- reactant complex of the gas-phase oxidative addition Ir(Me-amd)(CO)2 + N2H4 → Ir(Me-amd)(NH2)2(CO)2, singlet; Me-amd: N,N'-dimethylacetamidinate: ωB97X-D3(BJ) N-N distance (bond that the reaction breaks) 1.43 Å, N-N Mayer bond order (bond that the reaction breaks) 1.08, Ir-N distance (shorter bond that the reaction forms) 3.63 Å, Ir-N Mayer bond order (shorter bond that the reaction forms) 0.00, Ir-N distance (longer bond that the reaction forms) 4.18 Å, Ir-N Mayer bond order (longer bond that the reaction forms) 0.00
- reaction intermediate of RhCl3 + N2H4 → Rh(NH2)2Cl3 (oxidative addition, gas phase), singlet state, after bond formation but before bond cleavage: ωB97X-D3(BJ) N-N distance (bond that the reaction breaks) 1.40 Å, N-N Mayer bond order (bond that the reaction breaks) 1.09, Rh-N distance (shorter bond that the reaction forms) 1.93 Å, Rh-N Mayer bond order (shorter bond that the reaction forms) 0.74, Rh-N distance (longer bond that the reaction forms) 2.06 Å, Rh-N Mayer bond order (longer bond that the reaction forms) 0.53